Simulation summary

Q: What does r²SCAN give for an O atom (bonded to 1 In and 2 Ga; 3.77 Å from the defect) at an O vacancy holding one H (charge -1; as H on metal; the missing O was bonded to 1 In and 2 Ga; nearest metals Ga at 1.6 Å, Ga at 2.0 Å, In at 2.2 Å, Ga at 3.3 Å and Ga at 3.3 Å) in amorphous In-Ga oxide (In:Ga = 1:5) (remark: such values missed their lab check; a learned potential made the glass; metals trap two of the electrons, and in HSE06 such forms are almost never as stable as charge +1)?
A: The C_Q(¹⁷O) is 4.61 MHz and the EFG tensor asymmetry is 0.03.

Q: What does r²SCAN give for an O atom (bonded to 3 In and 1 Ga; 2.99 Å from the defect) at interstitial H (charge -1; as H on metal; nearest metals Ga at 1.6 Å, In at 2.3 Å, In at 2.9 Å, In at 3.5 Å and In at 3.6 Å) in amorphous In-Ga oxide (In:Ga = 2:1) (remark: such values missed their lab check; a learned potential made the glass; usually not the lowest form at this charge; includes a lasting rearrangement of the glass)?
A: The C_Q(¹⁷O) is -2.77 MHz and the EFG tensor asymmetry is 0.65.

Task: estimate the LAK on r2SCAN geometries result for an O atom (bonded to 4 Zn at 1.93 to 2.05 Å) in amorphous multicomponent oxide with In, Ga and Zn cations in a mole ratio of 1:1:4 (pristine structure from quench run 6) (remark: such values missed their lab check; a learned potential made the glass).
Answer: C_Q(¹⁷O) 3.38 MHz

Q: What does LAK on r2SCAN geometries give for an O atom (bonded to 4 Ga; 2.42 Å from the defect) at interstitial H (charge -1; as a hydroxyl; nearest metals Ga at 2.3 Å, Ga at 2.5 Å, Ga at 2.7 Å, Ga at 2.8 Å and Ga at 3.0 Å) in Ga2O3 in the amorphous phase (remark: such values missed their lab check; a learned potential made the glass; metals trap two of the electrons; includes a lasting rearrangement of the glass)?
A: The C_Q(¹⁷O) is 1.79 MHz.